At the TPSS level, the (0001) CoAlO3 surface in R-3 (d_slab = 12.9 Å) shows a computed smallest direct gap of 1.172 eV.
At the DFT (PBEsol) level, the (010) surface of monoclinic HfO2 in P21/c (10.3 Å film) shows a mean distance to the nearest neighbour of 2.031 Å, a distance between the film's outermost nuclei of 9.360 Å and a shortest distance between two atoms of 1.918 Å.
According to DFT (PBE), Sb replacing Pb in PbSiGe2 in Pmm2 (1 of 8 replaced) has a lattice constant a of 4.199 Å, a lattice constant b of 4.269 Å, a lattice constant c of 6.077 Å, a mean distance from the doped site to its 4 nearest neighbours of 2.678 Å and a change in volume per atom of 0.162 %.
According to WC, a neutral vacancy on the Sr sublattice in BaSr2P2O8 in R-3m (26-atom supercell) has a computed widest gap near the Fermi level of 5.082 eV and a computed gap between filled and empty levels of 0.000 eV.
At the r2SCAN meta-GGA level, Sn6MgZnO8 in P1 shows a hole mass (harmonic mean over directions) of 1.038 m_e and an energy of mixing from Sn3ZnO4 and Sn3MgO4 in the P-1 structure of -0.413 meV/atom.
At the r2SCAN meta-GGA level, the (0 1 0) ordered PtGe0.5Si0.5 surface in P21/m (d_slab = 7.3 Å) shows a work function of 4.83 eV.
According to vdW-DF-cx, VMo3S8 in Pm (remark: doubtful: it includes the strain energy of another functional's geometry) has an energy of formation of -0.89 eV/atom.
At the DFT (PBEsol) level, a neutral vacancy on the Li sublattice (site 2 of 2) in LiCdGa2 in P2/m (24-atom host supercell, chemical potentials taken from the elemental phases) shows a defect formation energy of 0.85 eV.
At the DFT-LDA level, a 2D form of NbSnS4 in P2/m (2-layer) shows a density of states within about 0.2 eV of the Fermi level of 0.422 states/eV per atom.
At the PBEsol+D3 level, PbSnI4 in P2/m shows a hole mass (harmonic mean over directions) of 0.672 m_e.
At the optB86b-vdW level, the (10-10) surface of L11 NiCu in R-3m (5.8 Å film) shows a net moment of 0.20 μB/atom.
At the DFT (PBE) level, a 2D form of WSSe in R3m (3-layer) (remark: doubtful) shows an electron affinity of 5.13 eV.
At the DFT (PBEsol) level, Pb substituting for Al in AlSb in F-43m (25% Pb) shows a lattice constant a of 6.335 Å, a mean distance from the doped site to its 4 nearest neighbours of 2.938 Å and a change in volume per atom of 8.313 %.
According to DFT (PBE), the (11-20) ordered Hg0.8Zn0.2Se surface in R3m (d_slab = 4.4 Å) has a mean distance to the nearest neighbour of 2.556 Å, a distance between the film's outermost nuclei of 2.710 Å and a shortest distance between two atoms of 2.401 Å.
According to DFT (PBE), the (110) surface of 3C-SiC in F-43m (6.2 Å film, hydrogen-capped) has a surface energy relative to the bulk and H2 molecules of -0.092 J/m².
According to DFT-LDA, a neutral vacancy on the Ga sublattice (site 1 of 5) in Ga5AlAs6 in P3m1 (48-atom supercell) (remark: doubtful: the moment doesn't fit the electron count, so bands are partly filled on this k-mesh) has a net spin moment of the cell of 0.572 μB and a largest spin moment on one atom of 0.137 μB.
According to DFT (PBE), the (0 0 1) SnSe2 surface in Fd-3m (d_slab = 8.3 Å) has a surface energy of 0.21 J/m2.
According to r2SCAN meta-GGA, Co2PtNiSi4 in Pm has a density of states within about 0.4 eV of the Fermi level of 0.249 states/eV per atom.
According to SevenNet-l3i5 (machine-learned potential), the (110) surface of MgCd2ZnS2O2 in Amm2 (8.7 Å film) has a surface energy of 0.63 J/m2.
At the DFT (PBE) level, Ag2Ni3Sn2 in C2/m (remark: doubtful: it includes the strain energy of another functional's geometry) shows an energy of formation of 0.15 eV/atom.
At the r2SCAN meta-GGA level, Li2Sn5 in P4/mbm (remark: doubtful) shows a density of states within about 0.4 eV of the Fermi level of 0.314 states/eV per atom.
According to DFT-LDA, HgZnTe2 in R3m (remark: doubtful: the gap is so narrow that the bands may be crossed or inverted) has a computed band gap of 0.12 eV.
According to DFT (PBE), Cd3TeSe2 in Cmc21 has an energy of formation of -0.55 eV/atom.
According to PET-OMAD-S (machine-learned potential), the (0 0 1) Pd2Ga surface in Pnma (d_slab = 7.8 Å) has a surface energy of 1.61 J/m2.
According to DFT (PBEsol), ScHfZr2N in Cmc21 has a computed band gap of 0.00 eV.
According to DFT (PBE), the (11-20) Sb2InP3 surface in P-6m2 (d_slab = 4.7 Å) has a density of states within about 0.2 eV of the Fermi level of 0.549 states/eV per atom.
At the r2SCAN+rVV10 level, a 2D form of WSeTe in P63mc (2-layer) shows a computed band gap of 0.89 eV.
According to DFT (PBEsol), Lu2Si2O7 in C2/m has a mean distance from Lu to its 6 nearest neighbours of 2.216 Å.
According to DFT (PBEsol), a thin (110)-oriented layer of SrF2 (~8 Å thick, outermost Sr replaced by Pb) has a mean distance to the nearest neighbour of 2.396 Å, a height between the outermost atoms of 5.953 Å and a distance from a replaced site to the nearest atom of the rest of the film of 2.404 Å.
According to PBE+D3(BJ), a 2D form of Hf2ZrS6 in C2/m (1-layer) has a cleavage energy of 0.39 J/m2.
According to DFT (PBE), HfZrGe2O8 in I-4m2 has a volume of 12.0 Å³/atom.
According to vdW-DF-C09, Nb2TiVSe8 in C2/m has a net moment of 0.16 μB/atom.